Q: What does r2SCAN give for Nb2PdSn (space group Fm-3m)?
A: The density is 9.45 g/cm³, the energy above competing phases is 308 meV/atom, the cohesive energy is 5.08 eV/atom and the states at Fermi level is 0.89 per eV per atom.